Computed values

When infinite-layer NdNiO₂ is calculated with PBEsol, the compression modulus is 172 GPa.
We ran r2SCAN on V₃CoNi₂Si₃ (space group P2₁/c) and found that its ρ_calc is 6.30 g/cm3, its formation energy with respect to competing phases is 0 meV/atom, its cohesive energy of the solid is 5.27 eV/atom and its N(EF) is 0.48 per eV per atom.
We ran r2SCAN on Mn₄CoAu (space group P4₂/mmc) and found that its volume per atom is 14.4 Å^3/atom.
We ran r2SCAN on Mo₃Ni₃P₂S (space group P-62m) and found that its formation enthalpy is -0.44 eV/atom.
When Nb₂VO₅ (space group P2₁/c) is calculated with r2SCAN+U, the maximum local moment m_max is 1.86 Bohr magnetons, the magnetization is 0.00 T and the ferromagnetic stabilization energy relative to the lowest competing magnetic order is -80 meV per magnetic atom.
When ScHf₂N (space group P2/m) is calculated with r2SCAN, the volume per atom is 17.1 Å^3/atom.
When La₃ScGe₃ (space group P2₁/c) is calculated with r2SCAN, the volume per atom is 27.7 Å^3/atom.
When MnS (space group P-3m1) is calculated with HSE06, the computed min. direct gap is 3.49 eV.
When Sc₅MgSi (space group Cmcm) is calculated with r2SCAN, the ρ_calc is 2.88 g/cm3, the formation energy with respect to competing phases is 63 meV/atom, the cohesive energy of the solid is 4.05 eV/atom and the N(EF) is 0.80 per eV per atom.
When the (010) surface of Rb₃AsTeSeS₂ (space group Pnma) is calculated with r2SCAN, the surface energy is 0.18 J/m².
When Hf₄PtSi₅ (space group Cm) is calculated with r2SCAN, the volume per atom is 16.5 Å^3/atom.
When NaBiO₂ (space group C2/c) is calculated with r2SCAN, the net spin moment is 0.00 μB/atom.
We ran r2SCAN+rVV10 on Nb₂SeS₂ (space group Cmcm) and found that its computed electronic band gap is 0.00 eV.
When V₄SiO₆ (space group Pnma) is calculated with r2SCAN+U, the formation enthalpy is -2.30 eV/atom.
When Nd₂Pd₃Sb₄ (space group P2₁/m) is calculated with r2SCAN+rVV10, the formation enthalpy is -0.91 eV/atom.
When the (0001) surface of Bi2FeCrO6 (space group R3) is calculated with r2SCAN+U, the surface energy is 0.97 J/m².